Calculated properties

tetragonal AgMg2GaSe4 in I-42m, no. 121 | r2SCAN+rVV10 | density 4.45 g/cm³ | energy above competing phases 17 meV/atom | cohesive energy 3.56 eV/atom
hexagonal Ta2PdAl3 in P63/mmc, no. 194 | r2SCAN | density 9.90 g/cm³ | energy above competing phases -49 meV/atom | cohesive energy 5.69 eV/atom | states at Fermi level 0.29 per eV per atom